- interstitial F atom at the TiN(111)/Al$_3$Sc(111) coincidence interface with N termination on the TiN side, Γ = 1/0.87 atoms/nm², 1:4 interface supercell, twisted by 0°, TiN lattice strained -3.4% and -3.4%: r2SCAN meta-GGA (remark: not checked against measurements; an idealized interface, with no sites tried inside the TiN; the fracture surfaces are metastable; the conductor would break within itself first) ΔE$_{FS}$ of an interstitial solute, bulk Al$_3$Sc site to Al$_3$Sc fracture surface (negative if bound) -2.57 eV